With r2SCAN+rVV10, we obtain for the band of the O-H stretch of OH bonded to Si (mixed with the O-H stretch of weakly hydrogen-bonded OH bonded to Si; the lower in wavenumber of 2 such; one mode per cell) at the reacting site before the step La-O-H* + HfCl4 → La-O-HfCl3* + HCl (earlier: LaCp3 binds at O-H and loses Cp as CpH, then H2O replaces the grafted group's Cp with OH, releasing CpH (twice)) on α-cristobalite SiO2(101) with 4.9 single silanols per nm² (1.6 nm² cell) (remark: such values missed their lab check in r2SCAN+rVV10; other bonds also changed, which the equation doesn't show) a harm. freq. of 3763 1/cm and an ω<sub>harm</sub> (D in place of H) of 2741 1/cm.